The reaction N-AlMe(OiPr)* + NH2 → N-Al(OiPr)(CH2)* + NH3 (hydrogen abstraction by a radical; following N-H* + AlMe2(OiPr) → N-AlMe(OiPr)* + CH4; the grafted Al is bonded to one N and one NH2 of the surface) on NH2/H-terminated AlN(10-10) (one NH2 per surface Al, one H per surface N) (in-plane supercell area of 0.93 nm²) was studied in r2SCAN+rVV10, where its TS bond length of the new N-H bond equals 1.38 Å, its saddle-point distance R(C···H) of the bond broken in the reaction equals 1.25 Å and its lower bound on the magnitude of the TS imaginary frequency equals 1075 cm-1.
Within r2SCAN+rVV10, the reaction FC6H4NH2 → C6H5FN* + H* (by N-H scission) on clean (111) surface of copper (A = 0.88 nm² per cell) is found to have a N–H separation at the saddle point for the bond that breaks of 1.64 Å, a TS imaginary frequency (lower bound) of 1048 cm-1 and a zero-point correction to the activation energy measured from the separated reactants of -0.26 eV.
The reaction N-SiH2I* + NH2 → N-SiHI* + NH3 (hydrogen abstraction by a radical; following N-H* + SiH2I2 → N-SiH2I* + HI; the grafted Si is bonded to one NH of the surface) on β-Si3N4(0001) surface with 6.0 NH2/nm² and 6.0 NH/nm² (in-plane supercell area of 1.50 nm²) was studied in r2SCAN+rVV10, where its TS bond length of the new N-H bond equals 1.65 Å, its saddle-point distance R(Si···H) of the bond broken in the reaction equals 1.55 Å and its lower bound on the magnitude of the TS imaginary frequency equals 302 cm-1.
Within r2SCAN+rVV10, the etch step *NH2 + *NH → *N + NH3(g) (NH3 forming from NH2 and a neighbouring NH; once the site has reacted with 3 HF) on bare GaN(10-10) (0.99 nm² cell) is found to have a N-H distance at the transition state (a bond that the reaction forms) of 1.33 Å, a nitrogen–hydrogen separation in the transition state for the bond that breaks of 1.45 Å, a N-Ga distance at the transition state (a bond that the reaction breaks, shorter of two) of 2.02 Å, a N-Ga distance at the transition state (a bond that the reaction breaks, longer of two) of 2.58 Å and a lower bound on the magnitude of the TS imaginary frequency of 1598 cm-1.